Simulation summary

When monoclinic NaLiCoCl4 (C2) is calculated with r2SCAN+U+rVV10, the mh* along b is 4.0 m_0, the hole effective mass at 6° from the a axis is 6.5 m_0 and the hole effective mass at 6° from the normal to the ab plane is 20 m_0.
We ran HSE06 + spin-orbit coupling on holes in thallium indium disulfide-III and found that its thermoelectric power at 300 K and a carrier density of 1e+21 cm⁻³ is 22 uV/K.
We ran r2SCAN + spin-orbit coupling on V5Cr4Ni (P4/mmm) and found that its orbital moment per Ni atom (M ∥ c) is 0.018 Bohr magnetons and its Ni orbital moment for magnetization along the a axis is 0.016 Bohr magnetons.
We ran r2SCAN on the 197Au Mössbauer spectrum of tetragonal Lu2Au2Sn (P42/mnm) and found that its Au quadrupole splitting is 1.25 mm/s, its EFG tensor eigenvalue Vzz for Au is 11.2 ×10²¹ V/m² and its asymmetry parameter η of the Au EFG tensor is 0.56.